Simulation summary

bare Co(0001) surface, surface Co atom (bonded to H and 9 Co, and to C of the adsorbate; level with the adsorbate-free surface's top heavy atom; one of 2 alike) beside intact adsorbed (benzene)(1,3-cyclohexadiene)ruthenium, adsorbed at a surface density of 1.19 × 10¹⁴ per cm² by RPBE ΔSCF on r²SCAN+rVV10 geometries (remark: its lab check passed, but had no case like this; partly dissociated, with a bond stretched by over 18%; its calibration, in a metal, may not carry over; about the mean of a spin-split line) → Co 2p3/2 core-level binding energy relative to E_F (calibrated against one experimental peak) 778.19 eV